First-principles data

DFT-LDA run on CaGe2P2 (R-3m, #166), neutral Ar(i), 35-atom supercell finished: density of states N(E) averaged over approximately EF ± 0.4 eV = 0.144 states/eV per atom
HSE06 hybrid DFT run on Ni15Sn4Sb (P4/mmm, #123), Zn(Ni) (site 5 of 6), with 6.67% zinc (remark: doubtful: the average over energy may be far from the value at the Fermi level itself, and can even change the other way) finished: density of states N(E) averaged over approximately EF ± 0.4 eV = 0.361 states/eV per atom
r2SCAN meta-GGA run on Pt3Al (Pm-3m), Ga substituting for Pt, 1 in 24 finished: density of states N(E) averaged over approximately EF ± 0.4 eV = 0.458 states/eV per atom
HSE06 hybrid DFT run on YPd5Ga (P4/mmm, #123), Sn(Ga), 1 of 4 replaced finished: density of states N(E) averaged over approximately EF ± 0.4 eV = 0.218 states/eV per atom
r²SCAN+SOC run on AgAl7 (Fm-3m, #225), Pd(Ag), 1 of 4 replaced finished: density of states N(E) averaged over approximately EF ± 0.4 eV = 0.336 states/eV per atom
HSE06 hybrid DFT run on Cu14AlSn (Amm2, #38), neutral B(i), 48-atom supercell finished: density of states N(E) averaged over approximately EF ± 0.4 eV = 0.221 states/eV per atom
r2SCAN meta-GGA run on MnFe2Ge (I4/mmm, #139) finished: density of states N(E) averaged over approximately EF ± 0.4 eV = 0.990 states/eV per atom, near-EF spin polarization = -17.02 %, max. atomic spin moment ms = 2.274 μ_B
HSE06 hybrid DFT run on Ge3Sb2Se3Te3 (Cm), Cu substituting for Ge (site 2 of 3), 1 in 9 finished: density of states N(E) averaged over approximately EF ± 0.4 eV = 0.158 states/eV per atom
DFT-LDA run on Ni2ZnAl2 (P-3m1, #164), neutral v(Ni), 30-atom supercell finished: density of states N(E) averaged over approximately EF ± 0.4 eV = 0.420 states/eV per atom
r2SCAN meta-GGA run on V2Pt3 (I4/mmm, #139), neutral C(i), 25-atom supercell finished: density of states N(E) averaged over approximately EF ± 0.4 eV = 0.743 states/eV per atom
SOGGA run on CaPt2In7 (I4/mmm), neutral In vacancy (5-fold site), 30-atom cell finished: density of states N(E) averaged over approximately EF ± 0.4 eV = 0.413 states/eV per atom
r2SCAN meta-GGA run on Ca10InHg5 (Cm, #8), mid pair finished: density of states N(E) averaged over approximately EF ± 0.4 eV = 0.835 states/eV per atom, defect pairing energy (negative when pairing is favourable) = -0.010 eV
r2SCAN meta-GGA run on Ti5Co7 (P-3m1) (remark: doubtful) finished: density of states N(E) averaged over approximately EF ± 0.4 eV = 1.148 states/eV per atom, near-EF spin polarization = -29.32 %, Voigt–Reuss–Hill shear modulus = 45.39 GPa, Hill-averaged Young's modulus = 124.1 GPa, C11 = 239.8 GPa, C12 = 132.7 GPa
r²SCAN+SOC run on AuCu3 (P63/mmc, #194), Li(Cu), 1 of 18 replaced finished: density of states N(E) averaged over approximately EF ± 0.4 eV = 0.305 states/eV per atom
HISS run on Ta2AuAl (Immm, #71), Pt(Au), 1 of 9 replaced finished: density of states N(E) averaged over approximately EF ± 0.4 eV = 0.431 states/eV per atom
r²SCAN+SOC run on HfTiMoSi6 (P2, #3), neutral Si(Ti), 36-atom supercell finished: density of states N(E) averaged over approximately EF ± 0.4 eV = 0.298 states/eV per atom
rSCAN run on Cr3Si-type V3Pt, Hf(V), with 16.7% hafnium finished: density of states N(E) averaged over approximately EF ± 0.4 eV = 1.081 states/eV per atom
HSE06 hybrid DFT run on Nb3GaC2 (P63/mmc, #194), Zn(Ga), 1 of 8 replaced (remark: doubtful: the cell isn't fully relaxed) finished: density of states N(E) averaged over approximately EF ± 0.4 eV = 0.233 states/eV per atom
MS1 run on Ta6VFe (I4/mmm, #139) finished: density of states N(E) averaged over approximately EF ± 0.4 eV = 0.975 states/eV per atom
DFT-LDA run on Ba4Ir2O9 (P-3m1), Se substituting for O (6-fold site), 1 in 18 finished: density of states N(E) averaged over approximately EF ± 0.4 eV = 0.625 states/eV per atom, near-EF spin polarization = -3.34 %, net spin magnetic moment per cell = 4.141 μ_B, max. atomic spin moment ms = 0.826 μ_B
rev-vdW-DF2 run on Ta5CdS12 (P3), far pair finished: density of states N(E) averaged over approximately EF ± 0.4 eV = 0.354 states/eV per atom
DFT-LDA run on NiTe (R3m), P substituting for Te, 1 in 15 finished: density of states N(E) averaged over approximately EF ± 0.4 eV = 0.555 states/eV per atom
DFT-LDA run on VRh6Ga (P4/mmm, #123), neutral Va(Rh) (next to 2 Ga, 8 Rh and 2 V), 32-atom supercell finished: density of states N(E) averaged over approximately EF ± 0.4 eV = 0.977 states/eV per atom
GAM run on Ag7In3 (C2/m, #12) finished: density of states N(E) averaged over approximately EF ± 0.4 eV = 0.306 states/eV per atom